crystal & case & method & remark & potential energy V (zero for the slab at rest with the projectile far away) [eV] \\
\hline
(100)-oriented Si slab with a 2×1 reconstruction and every dimer atom singly terminated by F & one impact of a neutral 25 eV H atom, incident along the normal, on a line that passes 1.31 Å from Si 2.5 Å below the top and 0.63 Å from Si 3.9 Å below the top, slab at 0 K, at the moment of the greatest force on the projectile & RPBE on r2SCAN geometries & not checked against measurements; one trajectory, not a mean & 18.64 \\